Simulation summary

| crystal | symmetry | system | method | calculated minimum vertical band gap [eV] |
|---|---|---|---|---|
| C₁₂H₈AgN₅O₃ | No. 5 | at p = 1.5 GPa | HISS+SOC | 3.616 |